Computed values

r2SCAN gives an O atom (bonded to 2 In, 1 Ga and 1 Zn; 3.27 Å from the defect) at an O vacancy (charge 0; the missing O was bonded to 2 In and 1 Zn; nearest metals In at 1.8 Å, In at 1.8 Å, Zn at 2.9 Å, Zn at 3.4 Å and Ga at 3.6 Å) in non-crystalline InGaZnO$_{4}$ (remark: such values missed their lab check; a learned potential made the glass) a nuclear quadrupole coupling constant C_Q of ¹⁷O of -3.40 MHz and an EFG tensor asymmetry of 0.27.